* monoclinic Li3Mg2US6 (space group C2/m): HSE06 calculated direct band gap 2.82 eV